DFT results

We ran RPBE//PBE0-D3(BJ) on the gas-phase reaction Al(CH3CH(CH2)CH3)2(acac) → Al(CH3CH(CH2)CH3)(acac) + CH3CH(CH2)CH3 (acac: acetylacetonate) (remark: not checked against measurements) and found that its molar enthalpy of reaction at 298 K is 255.1 kJ mol⁻¹.
When the gas-phase reaction cyclo[C(CH3)CH2CH2CH2CH2CH] → cyclo[C(CH3)CH2CH2CH2CHCH] + H is calculated with rev-vdW-DF2//PBE0-D3(BJ) (remark: not checked against measurements), the molar enthalpy of reaction at 298 K is 336.5 kJ mol⁻¹.
When the gas-phase reaction GaMe2(NHtBu) → GaMe2(NH2) + Me2C=CH2 is calculated with r2SCAN-D4//PBE0-D3(BJ) (remark: not checked against measurements), the reaction enthalpy change, ΔH_rxn (298 K) is 59.3 kJ mol⁻¹.
When the gas-phase reaction TeH(hmds) → Te + SiMe3(NHSiMe3) (hmds: bis(trimethylsilyl)amido) is calculated with PBE0-D3(BJ) (remark: not checked against measurements; spin-orbit coupling is treated only roughly), the reaction enthalpy change, ΔH_rxn (298 K) is 53.1 kJ mol⁻¹ and the molar reaction entropy Δ_rS_m at 298 K and 1 bar is 133 J/(mol K).
When the gas-phase reaction Hf(CH3O)(MeCp)2(CH3) + Si(NH2)4 → Hf(NHSi(NH2)3)(MeCp)2(CH3) + CH3OH (second reactant: a molecular model of an amino group; surface modeled: silicon nitride) is calculated with ωB97M-V//ωB97X-D3(BJ) (remark: not checked against measurements), the enthalpy change from reactants to products at 298 K is 56.0 kJ mol⁻¹, the Gibbs free energy of reaction at 100 °C and 1 bar is 62.3 kJ mol⁻¹, the Gibbs free energy of reaction at 200 °C and 1 bar is 64.4 kJ mol⁻¹, the Gibbs free energy of reaction at 300 °C and 1 bar is 66.6 kJ mol⁻¹ and the Gibbs free energy of reaction at 400 °C and 1 bar is 68.8 kJ mol⁻¹.
When the gas-phase reaction Ta((CH3)3CN)(N(CH3)2)3 → Ta((CH3)3CN)(N(CH3)2)2 + N(CH3)2 is calculated with RPBE//PBE0-D3(BJ) (remark: not checked against measurements), the molar enthalpy of reaction at 298 K is 310.0 kJ mol⁻¹.
When the gas-phase reaction TiF4 + NH3 → TiF3(NH2) + HF is calculated with ωB97M-V//PBE0-D3(BJ) (remark: not checked against measurements), the reaction enthalpy change, ΔH_rxn (298 K) is 92.6 kJ mol⁻¹, the free energy change ΔG for the reaction at 298 K, 1 bar is 85 kJ mol⁻¹, the free energy change ΔG for the reaction at 500 K, 1 bar is 80 kJ mol⁻¹ and the free energy change ΔG for the reaction at 700 K, 1 bar is 74 kJ mol⁻¹.
When the gas-phase reaction Al(tBu)Cl2 → AlHCl2 + Me2C=CH2 is calculated with PBE0-D3(BJ) (remark: not checked against measurements), the reaction enthalpy change, ΔH_rxn (298 K) is 107.5 kJ mol⁻¹ and the molar reaction entropy Δ_rS_m at 298 K and 1 bar is 150 J/(mol K).
We ran PBE0-D3(BJ) on the gas-phase reaction CH2CCH2 → CH2CCH + H and found that its molar enthalpy of reaction at 298 K is 371.6 kJ mol⁻¹ and its ΔrS at 298 K, 1 bar is 126 J/(mol K).
When the gas-phase reaction Al(CH3CH(CH3)O)I2 → AlHI2 + CH3C(CH3)O is calculated with ωB97M-V//PBE0-D3(BJ) (remark: not checked against measurements), the molar enthalpy of reaction at 298 K is 179.5 kJ mol⁻¹.
We ran PBE0-D3(BJ) on the gas-phase reaction Mo(OiPr)6 → Mo(OH)(OiPr)5 + propene (remark: not checked against measurements) and found that its reaction enthalpy change, ΔH_rxn (298 K) is 82.3 kJ mol⁻¹ and its molar reaction entropy Δ_rS_m at 298 K and 1 bar is 190 J/(mol K).
We ran ωB97M-V//ωB97X-D3(BJ) on the gas-phase ligand exchange Ti(N(CH3)2)4 + AlH(CH3)2 → TiH(N(CH3)2)3 + Al(N(CH3)2)(CH3)2 (remark: not checked against measurements) and found that its enthalpy change from reactants to products at 298 K is -5.4 kJ mol⁻¹, its Gibbs free energy of reaction at 100 °C and 1 bar is -2.2 kJ mol⁻¹, its Gibbs free energy of reaction at 200 °C and 1 bar is -2.3 kJ mol⁻¹, its Gibbs free energy of reaction at 300 °C and 1 bar is -2.6 kJ mol⁻¹ and its Gibbs free energy of reaction at 400 °C and 1 bar is -3.0 kJ mol⁻¹.
When the gas-phase reaction Bi(NiPr2)3 → Bi(NHiPr)(NiPr2)2 + propene is calculated with PBE0-D3(BJ) (remark: not checked against measurements), the reaction enthalpy change, ΔH_rxn (298 K) is 52.0 kJ mol⁻¹ and the molar reaction entropy Δ_rS_m at 298 K and 1 bar is 205 J/(mol K).
We ran PBE0-D3(BJ)//ωB97X-D3(BJ) on gas-phase ligand exchange between Al(CH₃)₂Cl and Si₂H₆ to form AlH(CH₃)₂ and SiH₃SiH₂Cl (remark: not checked against measurements) and found that its enthalpy change from reactants to products at 298 K is 86.9 kJ mol⁻¹.
We ran PBE0-D3(BJ)//ωB97X-D3(BJ) on the gas-phase addition of CH₄ to MoO₂Br₂ to form Mo(CH₃O)(OH)Br₂ (remark: not checked against measurements) and found that its enthalpy change from reactants to products at 298 K is 95.5 kJ mol⁻¹.
We ran ωB97M(2)//PBE0-D3(BJ) on the gas-phase reaction Zn(C2H5)F → ZnHF + C2H4 (remark: not checked against measurements) and found that its molar enthalpy of reaction at 298 K is 108.7 kJ mol⁻¹.
When the gas-phase silylation BCl3 + SiHCl3 → BCl2SiCl3 + HCl is calculated with ωB97M-V//ωB97X-D3(BJ) (remark: not checked against measurements), the enthalpy change from reactants to products at 298 K is 90.4 kJ mol⁻¹, the Gibbs free energy of reaction at 100 °C and 1 bar is 92.3 kJ mol⁻¹, the Gibbs free energy of reaction at 200 °C and 1 bar is 93.5 kJ mol⁻¹, the Gibbs free energy of reaction at 300 °C and 1 bar is 94.8 kJ mol⁻¹ and the Gibbs free energy of reaction at 400 °C and 1 bar is 96.0 kJ mol⁻¹.
When the gas-phase reaction AlH(CH3)I → AlHI + CH3 is calculated with optB88-vdW//PBE0-D3(BJ) (remark: not checked against measurements), the molar enthalpy of reaction at 298 K is 317.9 kJ mol⁻¹.
We ran ωB97M-V//PBE0-D3(BJ) on the gas-phase reaction La(NEtMe)3 → LaH(NEtMe)2 + MeN=CHMe (remark: not checked against measurements) and found that its reaction enthalpy change, ΔH_rxn (298 K) is 169.6 kJ mol⁻¹, its free energy change ΔG for the reaction at 298 K, 1 bar is 113 kJ mol⁻¹, its free energy change ΔG for the reaction at 500 K, 1 bar is 72 kJ mol⁻¹ and its free energy change ΔG for the reaction at 700 K, 1 bar is 30 kJ mol⁻¹.
We ran PBE0-D3(BJ) on the gas-phase reaction InH2(NHMe) → InH3 + HN=CH2 (remark: not checked against measurements) and found that its reaction enthalpy change, ΔH_rxn (298 K) is 135.6 kJ mol⁻¹ and its molar reaction entropy Δ_rS_m at 298 K and 1 bar is 138 J/(mol K).
When the gas-phase reaction HF + SiCl(OSiH3)3 → HCl + SiF(OSiH3)3 (second reactant: a molecular model of a chloride; surface modeled: silica) is calculated with PW6B95-D3(BJ)//ωB97X-D3(BJ) (remark: not checked against measurements), the enthalpy change from reactants to products at 298 K is -53.3 kJ mol⁻¹.
We ran PBE0-D3(BJ) on the gas-phase reaction SiMe3(NC4H8) + HF → SiMe2F(NC4H8) + CH4 (NC4H8: pyrrolidino) and found that its reaction enthalpy change, ΔH_rxn (298 K) is -153.5 kJ mol⁻¹ and its molar reaction entropy Δ_rS_m at 298 K and 1 bar is -4 J/(mol K).
When gas-phase ligand exchange between IrF₆ and TiCl₄ to form IrClF₅ and TiCl₃F is calculated with PW6B95-D3(BJ)//ωB97X-D3(BJ) (remark: not checked against measurements; strong spin-orbit coupling is left out), the enthalpy change from reactants to products at 298 K is -61.1 kJ mol⁻¹.
We ran PBE0-D3(BJ) on the gas-phase reaction SiF3(OEt) → SiHF3 + MeCHO (remark: not checked against measurements) and found that its reaction enthalpy change, ΔH_rxn (298 K) is 179.6 kJ mol⁻¹ and its molar reaction entropy Δ_rS_m at 298 K and 1 bar is 163 J/(mol K).